| crystal | space group | theory | remark | enthalpy of formation [eV atom⁻¹] |
|---|---|---|---|---|
| At$_2$Ca$_3$I$_4$ | P$\bar{1}$, no. 2 | rVV10 | - | -1.86 |
| SSe$_5$Ti$_3$ | P31m, no. 157 | rVV10 | - | -1.14 |
| BaPdY$_3$ | Pm$\bar{3}$m, no. 221 | TPSS | - | -0.16 |
| MgNSr$_2$Zn | P4/mmm, no. 123 | MACE-MPA-0 (machine-learned potential) | - | -0.36 |
| HfIr$_2$TiY | I$\bar{4}$m2, no. 119 | MS-B86bl | - | -0.80 |
| AuIn$_4$PdSc$_6$ | I4/mmm, no. 139 | SG4 | - | -0.61 |
| P$_4$SbY$_5$ | Immm, no. 71 | AM05 | doubtful: it includes the strain energy of another functional's geometry | -1.49 |
| CuHf | Pmma, no. 51 | r2SCAN+SOC | doubtful: it includes the strain energy of another functional's geometry | -0.09 |
| BaBiLuO$_6$Sr | F$\bar{4}$3m, no. 216 | DFT-LDA | doubtful: it includes the strain energy of another functional's geometry | -2.77 |
| RbNbS3 | Cmc21 | DFT (r2SCAN) | - | -1.30 |
| Br$_2$HK | R$\bar{3}$m, no. 166 | RPA@r2SCAN | - | -1.14 |
| AsGa$_3$InNP$_2$ | Pmm2, no. 25 | optB88-vdW | doubtful: it includes the strain energy of another functional's geometry | -0.28 |
| IrRu | P$\bar{6}$m2, no. 187 | DFT (r2SCAN) | - | -0.03 |
| barium titanium sulfide (BaTiS$_3$) | P4mm, no. 99 | MACE-MPA-0 (machine-learned potential) | - | -1.62 |
| Ag$_2$AlInS$_2$Se$_2$ | P1, no. 1 | DFT (PBEsol) | - | -0.53 |
| Hg$_4$MgS$_4$Te | Imm2, no. 44 | DFT (PBEsol) | - | -0.41 |